Relaxed structures from a DFT study of the W adatom on Si/W-terminated C11b WSi2(103)

They can include metastable forms and reference structures, such as a clean host or a free molecule. Learned potentials proposed many of the starting structures, and made any amorphous part.

A slab (Si120W61), relaxed in r2SCAN with the first 72 atoms held:
181
Lattice="9.6342 -12.3981 0 9.6342 12.3981 0 0 0 23" pbc="T T F"
Si 9.634 -10.674 6.518
W 8.028 -8.615 6.509
W 11.24 -8.615 6.509
Si 6.423 -6.556 6.5
Si 9.634 -6.556 6.5
Si 12.846 -6.556 6.5
Si 4.817 -4.475 6.518
Si 8.028 -4.475 6.518
Si 11.24 -4.475 6.518
Si 14.451 -4.475 6.518
W 3.211 -2.416 6.509
W 6.423 -2.416 6.509
W 9.634 -2.416 6.509
W 12.846 -2.416 6.509
W 16.057 -2.416 6.509
Si 1.606 -0.357 6.5
Si 4.817 -0.357 6.5
Si 8.028 -0.357 6.5
Si 11.24 -0.357 6.5
Si 14.451 -0.357 6.5
Si 17.663 -0.357 6.5
Si 3.211 1.724 6.518
Si 6.423 1.724 6.518
Si 9.634 1.724 6.518
Si 12.846 1.724 6.518
Si 16.057 1.724 6.518
W 4.817 3.783 6.509
W 8.028 3.783 6.509
W 11.24 3.783 6.509
W 14.451 3.783 6.509
Si 6.423 5.842 6.5
Si 9.634 5.842 6.5
Si 12.846 5.842 6.5
Si 8.028 7.923 6.518
Si 11.24 7.923 6.518
W 9.634 9.982 6.509
Si 9.634 -9.052 8.521
Si 8.028 -6.971 8.54
Si 11.24 -6.971 8.54
W 6.423 -4.912 8.53
W 9.634 -4.912 8.53
W 12.846 -4.912 8.53
Si 4.817 -2.853 8.521
Si 8.028 -2.853 8.521
Si 11.24 -2.853 8.521
Si 14.451 -2.853 8.521
Si 3.211 -0.772 8.54
Si 6.423 -0.772 8.54
Si 9.634 -0.772 8.54
Si 12.846 -0.772 8.54
Si 16.057 -0.772 8.54
W 1.606 1.287 8.53
W 4.817 1.287 8.53
W 8.028 1.287 8.53
W 11.24 1.287 8.53
W 14.451 1.287 8.53
W 17.663 1.287 8.53
Si 3.211 3.346 8.521
Si 6.423 3.346 8.521
Si 9.634 3.346 8.521
Si 12.846 3.346 8.521
Si 16.057 3.346 8.521
Si 4.817 5.427 8.54
Si 8.028 5.427 8.54
Si 11.24 5.427 8.54
Si 14.451 5.427 8.54
W 6.423 7.486 8.53
W 9.634 7.486 8.53
W 12.846 7.486 8.53
Si 8.028 9.545 8.521
Si 11.24 9.545 8.521
Si 9.634 11.627 8.54
W 6.417 -7.39 10.542
W 1.606 -1.183 10.537
W 8.031 -1.194 10.546
W 11.24 -1.2 10.547
W 14.449 -1.194 10.546
W 6.428 5.008 10.542
W 9.634 5.003 10.542
W 12.846 5.003 10.542
Si 9.637 -11.535 10.552
Si 11.24 -9.464 10.553
Si 8.009 -9.446 10.557
W 9.631 -7.401 10.553
W 12.848 -7.401 10.553
Si 4.813 -5.324 10.557
Si 8.035 -5.333 10.568
Si 11.24 -5.341 10.571
Si 14.445 -5.333 10.568
Si 3.211 -3.256 10.564
Si 6.43 -3.258 10.586
Si 9.635 -3.261 10.579
Si 12.845 -3.261 10.579
Si 16.049 -3.258 10.586
W 4.814 -1.2 10.55
W 17.666 -1.2 10.55
Si 3.208 0.863 10.552
Si 6.428 0.866 10.558
Si 9.637 0.865 10.566
Si 12.843 0.865 10.566
Si 16.052 0.866 10.558
Si 8.029 2.943 10.578
Si 11.24 2.939 10.578
Si 14.451 2.943 10.578
Si 4.837 2.952 10.557
Si 8.033 7.074 10.557
Si 11.24 7.068 10.553
Si 9.635 9.142 10.564
W 9.603 -9.889 12.535
W 3.243 2.51 12.535
Si 8.032 -7.797 12.591
Si 11.24 -7.845 12.588
Si 9.647 -5.784 12.622
Si 12.832 -5.784 12.622
Si 6.415 -5.736 12.584
W 4.8 -3.654 12.612
W 8.029 -3.663 12.622
W 11.24 -3.696 12.596
W 14.451 -3.663 12.623
Si 3.187 -1.609 12.581
Si 6.414 -1.603 12.587
Si 9.649 -1.626 12.607
Si 12.83 -1.626 12.607
Si 16.066 -1.603 12.587
Si 8.03 0.443 12.601
Si 11.24 0.433 12.601
Si 14.45 0.443 12.601
Si 1.605 0.468 12.615
Si 4.822 0.463 12.574
Si 17.658 0.463 12.574
W 6.41 2.541 12.629
W 9.628 2.531 12.609
W 12.852 2.531 12.61
W 16.07 2.541 12.629
Si 4.814 4.601 12.59
Si 8.037 4.604 12.583
Si 11.239 4.584 12.591
Si 14.443 4.604 12.583
Si 9.64 6.649 12.582
Si 12.839 6.649 12.582
Si 6.43 6.662 12.584
W 8.046 8.744 12.612
W 11.24 8.732 12.554
Si 9.659 10.789 12.581
W 9.669 -12.339 14.529
W 11.24 -6.341 14.524
W 4.802 -6.158 14.486
W 7.999 -6.152 14.484
W 14.48 -6.152 14.483
W 6.403 0.031 14.49
W 9.634 0.001 14.496
W 12.846 0.001 14.496
W 16.077 0.031 14.49
W 3.176 0.06 14.529
W 8.044 6.239 14.486
W 11.239 6.217 14.481
W 11.239 -9.698 14.61
Si 6.384 -8.11 14.563
Si 1.607 -2.024 14.578
Si 11.241 -2.007 14.632
Si 4.807 -1.917 14.564
Si 7.998 -1.926 14.553
Si 14.482 -1.925 14.553
Si 17.672 -1.918 14.564
Si 6.461 4.288 14.563
Si 9.627 4.254 14.575
Si 12.852 4.255 14.574
Si 8.066 -10.372 14.687
Si 9.739 -4.218 14.681
Si 12.74 -4.218 14.682
Si 6.389 -4.125 14.672
Si 4.78 2.026 14.687
Si 8.032 2.032 14.671
Si 11.24 2.019 14.665
Si 14.449 2.033 14.671
Si 6.457 8.274 14.672
Si 9.683 8.258 14.659
Si 12.796 8.258 14.659
Si 9.338 -8.143 14.888
Si 3.507 4.255 14.888
Si 1.606 0.834 16.293

A slab (Si120W61), relaxed in r2SCAN with the first 72 atoms held:
181
Lattice="9.6342 -12.3981 0 9.6342 12.3981 0 0 0 23" pbc="T T F"
Si 9.634 -10.674 6.518
W 8.028 -8.615 6.509
W 11.24 -8.615 6.509
Si 6.423 -6.556 6.5
Si 9.634 -6.556 6.5
Si 12.846 -6.556 6.5
Si 4.817 -4.475 6.518
Si 8.028 -4.475 6.518
Si 11.24 -4.475 6.518
Si 14.451 -4.475 6.518
W 3.211 -2.416 6.509
W 6.423 -2.416 6.509
W 9.634 -2.416 6.509
W 12.846 -2.416 6.509
W 16.057 -2.416 6.509
Si 1.606 -0.357 6.5
Si 4.817 -0.357 6.5
Si 8.028 -0.357 6.5
Si 11.24 -0.357 6.5
Si 14.451 -0.357 6.5
Si 17.663 -0.357 6.5
Si 3.211 1.724 6.518
Si 6.423 1.724 6.518
Si 9.634 1.724 6.518
Si 12.846 1.724 6.518
Si 16.057 1.724 6.518
W 4.817 3.783 6.509
W 8.028 3.783 6.509
W 11.24 3.783 6.509
W 14.451 3.783 6.509
Si 6.423 5.842 6.5
Si 9.634 5.842 6.5
Si 12.846 5.842 6.5
Si 8.028 7.923 6.518
Si 11.24 7.923 6.518
W 9.634 9.982 6.509
Si 9.634 -9.052 8.521
Si 8.028 -6.971 8.54
Si 11.24 -6.971 8.54
W 6.423 -4.912 8.53
W 9.634 -4.912 8.53
W 12.846 -4.912 8.53
Si 4.817 -2.853 8.521
Si 8.028 -2.853 8.521
Si 11.24 -2.853 8.521
Si 14.451 -2.853 8.521
Si 3.211 -0.772 8.54
Si 6.423 -0.772 8.54
Si 9.634 -0.772 8.54
Si 12.846 -0.772 8.54
Si 16.057 -0.772 8.54
W 1.606 1.287 8.53
W 4.817 1.287 8.53
W 8.028 1.287 8.53
W 11.24 1.287 8.53
W 14.451 1.287 8.53
W 17.663 1.287 8.53
Si 3.211 3.346 8.521
Si 6.423 3.346 8.521
Si 9.634 3.346 8.521
Si 12.846 3.346 8.521
Si 16.057 3.346 8.521
Si 4.817 5.427 8.54
Si 8.028 5.427 8.54
Si 11.24 5.427 8.54
Si 14.451 5.427 8.54
W 6.423 7.486 8.53
W 9.634 7.486 8.53
W 12.846 7.486 8.53
Si 8.028 9.545 8.521
Si 11.24 9.545 8.521
Si 9.634 11.627 8.54
W 6.432 -7.395 10.548
W 1.597 -1.195 10.542
W 4.815 -1.201 10.549
W 8.025 -1.192 10.547
W 11.235 -1.196 10.543
W 14.447 -1.196 10.542
W 17.66 -1.196 10.533
Si 3.201 0.851 10.545
W 9.636 4.998 10.538
W 12.851 5.004 10.544
Si 8.034 7.069 10.548
Si 9.634 -11.532 10.563
Si 8.05 -9.459 10.592
Si 11.232 -9.466 10.557
W 9.653 -7.395 10.556
W 12.857 -7.392 10.559
Si 4.825 -5.328 10.566
Si 8.041 -5.336 10.573
Si 11.246 -5.337 10.574
Si 14.447 -5.332 10.569
Si 3.215 -3.256 10.573
Si 6.427 -3.257 10.588
Si 9.634 -3.258 10.575
Si 12.845 -3.257 10.574
Si 16.053 -3.257 10.569
Si 6.421 0.866 10.565
Si 9.63 0.869 10.563
Si 12.841 0.872 10.56
Si 16.057 0.873 10.556
Si 8.026 2.944 10.577
Si 11.239 2.942 10.573
Si 14.456 2.941 10.584
Si 4.849 2.952 10.556
W 6.419 5.002 10.551
Si 11.245 7.063 10.553
Si 9.637 9.14 10.557
W 3.229 2.506 12.468
W 9.614 -9.896 12.587
Si 8.066 -7.824 12.607
Si 11.282 -7.846 12.621
Si 6.445 -5.75 12.607
Si 9.669 -5.789 12.625
Si 12.856 -5.753 12.637
W 8.029 -3.666 12.618
W 11.233 -3.677 12.59
W 4.806 -3.642 12.636
W 14.452 -3.644 12.614
Si 3.169 -1.584 12.579
Si 6.409 -1.591 12.599
Si 9.621 -1.625 12.608
Si 12.817 -1.598 12.584
Si 16.073 -1.592 12.571
Si 11.218 0.438 12.594
Si 17.667 0.449 12.574
Si 1.547 0.476 12.622
Si 4.786 0.462 12.588
Si 8.017 0.454 12.6
Si 14.438 0.455 12.587
W 9.626 2.53 12.592
W 12.839 2.535 12.606
W 16.051 2.531 12.618
Si 8.032 4.59 12.59
Si 11.236 4.582 12.594
Si 14.453 4.607 12.581
Si 9.649 6.636 12.575
Si 6.457 6.669 12.561
Si 12.848 6.652 12.591
W 8.034 8.728 12.568
W 11.243 8.717 12.566
Si 9.63 10.752 12.574
W 6.399 2.557 12.656
Si 4.756 4.596 12.652
Si 6.406 -8.12 14.543
W 11.317 -6.266 14.549
W 4.825 -6.151 14.481
W 8.062 -6.205 14.494
W 14.535 -6.022 14.533
Si 1.631 -2.026 14.543
Si 14.443 -1.887 14.512
W 9.616 -0.012 14.497
W 12.828 0.032 14.487
W 3.084 0.121 14.523
W 6.381 0.078 14.479
W 16.06 0.051 14.47
W 8.057 6.225 14.469
W 11.245 6.209 14.491
Si 12.771 -4.096 14.631
Si 11.246 -1.983 14.611
Si 17.554 -2.016 14.61
Si 4.754 -1.853 14.554
Si 7.944 -1.944 14.596
Si 4.676 2.118 14.622
Si 9.62 4.225 14.597
Si 6.4 4.345 14.562
Si 12.882 4.265 14.562
Si 9.66 8.234 14.633
W 9.565 12.288 14.557
Si 8.127 -10.399 14.655
Si 9.575 -8.267 14.729
Si 9.691 -4.212 14.655
Si 6.476 -4.142 14.686
Si 8.069 2.042 14.677
Si 11.189 2.025 14.654
Si 14.434 2.066 14.653
Si 6.536 8.313 14.663
Si 12.801 8.267 14.668
W 11.964 -9.206 14.818
Si 13.258 -7.535 15.873
Si 1.217 1.383 15.911

A slab (Si120W61), relaxed in r2SCAN with the first 72 atoms held:
181
Lattice="9.6342 -12.3981 0 9.6342 12.3981 0 0 0 23" pbc="T T F"
Si 9.634 -10.674 6.518
W 8.028 -8.615 6.509
W 11.24 -8.615 6.509
Si 6.423 -6.556 6.5
Si 9.634 -6.556 6.5
Si 12.846 -6.556 6.5
Si 4.817 -4.475 6.518
Si 8.028 -4.475 6.518
Si 11.24 -4.475 6.518
Si 14.451 -4.475 6.518
W 3.211 -2.416 6.509
W 6.423 -2.416 6.509
W 9.634 -2.416 6.509
W 12.846 -2.416 6.509
W 16.057 -2.416 6.509
Si 1.606 -0.357 6.5
Si 4.817 -0.357 6.5
Si 8.028 -0.357 6.5
Si 11.24 -0.357 6.5
Si 14.451 -0.357 6.5
Si 17.663 -0.357 6.5
Si 3.211 1.724 6.518
Si 6.423 1.724 6.518
Si 9.634 1.724 6.518
Si 12.846 1.724 6.518
Si 16.057 1.724 6.518
W 4.817 3.783 6.509
W 8.028 3.783 6.509
W 11.24 3.783 6.509
W 14.451 3.783 6.509
Si 6.423 5.842 6.5
Si 9.634 5.842 6.5
Si 12.846 5.842 6.5
Si 8.028 7.923 6.518
Si 11.24 7.923 6.518
W 9.634 9.982 6.509
Si 9.634 -9.052 8.521
Si 8.028 -6.971 8.54
Si 11.24 -6.971 8.54
W 6.423 -4.912 8.53
W 9.634 -4.912 8.53
W 12.846 -4.912 8.53
Si 4.817 -2.853 8.521
Si 8.028 -2.853 8.521
Si 11.24 -2.853 8.521
Si 14.451 -2.853 8.521
Si 3.211 -0.772 8.54
Si 6.423 -0.772 8.54
Si 9.634 -0.772 8.54
Si 12.846 -0.772 8.54
Si 16.057 -0.772 8.54
W 1.606 1.287 8.53
W 4.817 1.287 8.53
W 8.028 1.287 8.53
W 11.24 1.287 8.53
W 14.451 1.287 8.53
W 17.663 1.287 8.53
Si 3.211 3.346 8.521
Si 6.423 3.346 8.521
Si 9.634 3.346 8.521
Si 12.846 3.346 8.521
Si 16.057 3.346 8.521
Si 4.817 5.427 8.54
Si 8.028 5.427 8.54
Si 11.24 5.427 8.54
Si 14.451 5.427 8.54
W 6.423 7.486 8.53
W 9.634 7.486 8.53
W 12.846 7.486 8.53
Si 8.028 9.545 8.521
Si 11.24 9.545 8.521
Si 9.634 11.627 8.54
Si 9.628 -11.525 10.549
W 6.419 -7.397 10.542
W 9.641 -7.4 10.547
W 1.603 -1.191 10.537
W 4.819 -1.204 10.537
W 8.028 -1.196 10.548
W 11.236 -1.198 10.548
W 14.447 -1.194 10.543
W 17.665 -1.193 10.542
Si 3.216 0.862 10.538
Si 4.844 2.954 10.544
W 6.429 5.007 10.543
W 9.633 5.007 10.545
W 12.843 5.004 10.544
Si 11.235 -9.459 10.556
Si 8.02 -9.449 10.573
W 12.853 -7.401 10.553
Si 4.819 -5.329 10.56
Si 8.037 -5.337 10.568
Si 11.242 -5.343 10.57
Si 14.448 -5.33 10.565
Si 3.212 -3.258 10.574
Si 6.434 -3.264 10.585
Si 9.638 -3.262 10.581
Si 12.843 -3.26 10.578
Si 16.054 -3.253 10.579
Si 6.427 0.863 10.56
Si 9.631 0.864 10.571
Si 12.838 0.867 10.567
Si 16.052 0.868 10.562
Si 8.024 2.941 10.582
Si 11.233 2.941 10.583
Si 14.44 2.941 10.578
Si 8.034 7.077 10.558
Si 11.239 7.069 10.56
Si 9.638 9.147 10.571
W 3.239 2.507 12.507
W 9.616 -9.892 12.562
Si 11.252 -7.875 12.634
Si 8.05 -7.825 12.597
Si 6.435 -5.751 12.592
Si 9.66 -5.793 12.611
Si 12.839 -5.784 12.611
W 4.818 -3.659 12.609
W 8.033 -3.675 12.614
W 11.245 -3.691 12.605
W 14.452 -3.662 12.604
Si 3.194 -1.61 12.57
Si 6.411 -1.605 12.59
Si 9.626 -1.634 12.615
Si 12.834 -1.622 12.599
Si 16.063 -1.607 12.59
Si 4.811 0.447 12.56
Si 8.017 0.444 12.61
Si 11.224 0.428 12.612
Si 14.438 0.441 12.591
Si 17.67 0.447 12.584
Si 1.6 0.5 12.566
W 6.394 2.544 12.635
W 9.62 2.531 12.608
W 12.842 2.531 12.619
W 16.038 2.541 12.618
Si 4.812 4.599 12.594
Si 8.033 4.599 12.589
Si 11.235 4.588 12.601
Si 14.443 4.601 12.585
Si 6.436 6.668 12.575
Si 9.641 6.656 12.595
Si 12.84 6.653 12.589
W 11.238 8.737 12.593
W 8.045 8.757 12.611
Si 9.652 10.815 12.578
W 9.736 -12.232 14.528
Si 6.394 -8.096 14.55
W 11.286 -6.304 14.517
W 4.822 -6.153 14.483
W 8.039 -6.205 14.485
W 6.353 0.042 14.487
W 9.607 -0.013 14.505
W 12.842 -0.004 14.496
W 16.046 0.019 14.471
W 3.151 0.051 14.465
W 8.033 6.242 14.482
W 11.243 6.225 14.491
W 4.86 6.255 14.488
Si 11.222 -1.993 14.611
Si 14.453 -1.965 14.575
Si 1.578 -1.943 14.561
Si 4.765 -1.942 14.553
Si 7.934 -1.941 14.582
Si 17.745 -1.873 14.562
Si 17.601 2.011 14.607
Si 6.454 4.283 14.578
Si 9.633 4.254 14.582
Si 12.867 4.265 14.579
Si 9.523 -8.266 14.729
Si 9.737 -4.272 14.69
Si 6.472 -4.153 14.675
Si 12.801 -4.188 14.653
Si 4.679 2.019 14.73
Si 8.007 2.03 14.675
Si 11.215 2.011 14.665
Si 14.422 2.039 14.687
Si 6.449 8.277 14.658
Si 9.644 8.275 14.674
Si 12.842 8.255 14.658
W 1.923 2.47 14.762
Si 3.528 4.309 14.991
Si 9.61 -10.259 16.294
